Calculated properties

When ordered In0.625Al0.375Sb (Cm) is calculated with MACE-MPA-0 (machine-learned potential) (remark: without LO-TO splitting), the ω_max(Γ) is 289 1/cm.